DFT results

- tricopper silicide (Cu3Si) (space group Pm-3m, #221), (111) face, 4.2 Å film: HSE06 density of electronic states g(E) within roughly 0.2 eV on either side of the Fermi level 0.275 states/eV per atom
- PbSn3Te3Se (space group Amm2, #38): PET-OMAD-S (machine-learned potential) max. Γ phonon freq. (computed cell) 128.9 cm⁻¹
- bismuth oxytelluride (Bi2O2Te) (space group I4/mmm, #139), Ge incorporated on the Te sublattice, 1 in 5: PET-MAD-S 1.6 (machine-learned potential) substitution energy E_sub 2.4 eV
- Ba2Mg4Te5S (space group C2): PBEsol average volume per atom 30 A^3/atom
- W2PtPd3 (space group Pmm2, #25), (110) face, 6.8 Å film: HSE06 theoretical electronic band gap 0.0 eV
- Ag2PO4 (space group Fddd, #70), (001) face, 11.8 Å film: LDA (remark: doubtful: it includes the strain energy of another functional's geometry) surface energy 1.0 J/m²
- BaCu (space group R-3m, #166), Sr incorporated on the Ba sublattice, 1 in 14: r2SCAN cell parameter a 4.442 Å, lattice parameter c 24.92 Å, avg. dopant–NN distance (6 neighbors) 3.219 Å, change in cell volume per atom -0.973 %
- Rh2PtIn (space group I4/mmm, #139), neutral In vacancy, 32-atom cell: r2SCAN average nearest-neighbor outward relaxation at the defect site -0.103 Å, max. displacement of host atoms 0.116 Å